First-principles data

Within DFT-PBEsol, In2Ga3N5 (C2, No. 5) (-2% uniaxial strain along [010]) (remark: doubtful) is found to have an average transverse strain of 0.765 %.